{"compound": "TlAgTe", "space_group": "No. 62", "system": "(100) surface, terminated by Tl over Ag", "method": "r2SCAN+rVV10", "tensile surface stress averaged over directions [N/m]": 0.5}
{"compound": "hexagonal La₂O₃", "space_group": "No. 164", "system": "Si interstitial migration, q=0", "method": "r2SCAN", "migration barrier (within the (0 0 1) plane) [eV]": 0.98, "upper bound on the migration barrier (in all three dimensions) [eV]": 1.48}